Calculated properties

Ni2AuSn2 (P3m1), at 3 GPa by WC → N(E) within ~0.2 eV of E_F 0.400 states/eV per atom
orthorhombic MnAlPb (No. 62) by HSE06 → calculated energy gap 0.0 eV
tetragonal Pt₂CdGa (No. 123) by mBEEF (remark: doubtful) → mean Fermi velocity ⟨v_F⟩ 7.931 10⁵ m/s
SnGeO4 (I41md) by r²SCAN+D3(BJ) (remark: doubtful: it includes the strain energy of another functional's geometry) → formation enthalpy -1.9 eV/atom
orthorhombic ordered CaSe₀.₂₅Te₀.₇₅ (No. 65) by TASK → directional harmonic mean hole mass ⟨1/m_h*⟩⁻¹ 0.428 m_0
orthorhombic Nb₅Cu (No. 65) by MACE-MPA-0 (machine-learned potential) → Voigt–Reuss–Hill shear modulus 42.89 GPa, VRH-averaged elastic modulus E 118.5 GPa, Poisson's ratio (Voigt–Reuss–Hill average) 0.382, v_L (polycrystal) 5.139 km s⁻¹, speed of sound (shear waves, polycrystal) 2.249 km s⁻¹, Debye temperature derived from elastic moduli 292.7 K
TiWCu2Ge4 (P4mm) by PET-OMat-S (machine-learned potential) (remark: without LO-TO splitting) → highest phonon wavenumber at q = 0 (without LO–TO splitting) 258 cm⁻¹
monoclinic HfTi₄Mn (No. 12), -1.2% biaxial strain in the (001) plane by MACE-MPA-0 (machine-learned potential) (remark: without LO-TO splitting) → highest phonon wavenumber at q = 0 (without LO–TO splitting) 227 cm⁻¹